DFT results

amorphous Ga-Zn oxide (Ga:Zn = 1:5), O atom (neighbours Zn at 1.91 Å (which has 4 O), Ga at 1.94 Å (4 O), Zn at 1.95 Å (4 O), Zn at 2.00 Å (3 O); 2.83 Å from the defect) at an O vacancy holding one H (charge +1; as H on metal; the missing O was bonded to 4 Zn; nearest metals Zn at 1.8 Å, Zn at 1.9 Å, Zn at 1.9 Å, Zn at 2.7 Å and Ga at 3.8 Å); LAK on r2SCAN geometries (remark: such values missed their lab check; a learned potential made the glass; the sign means little, as η is near 1); C_Q(¹⁷O) -2.01 MHz; electric field gradient asymmetry parameter 0.95
the aqueous cleavage of the Si-N bond of Si(NHSiH3)(OH)2-NHSiH3 (a cluster model of silicon nitride) by water (helped by H3PO4), 3 further explicit waters, etchant at 1 mol/L, associative path; r2SCAN-D4/SMD//B3LYP-D4 (remark: this method missed its lab check); relative Gibbs energy of TS4 (Si-N bond breaking, 25 °C, separated reactants set to zero) 12.4 kJ mol⁻¹; relative Gibbs energy of the post-reaction complex (25 °C, separated reactants as zero) -39.7 kJ mol⁻¹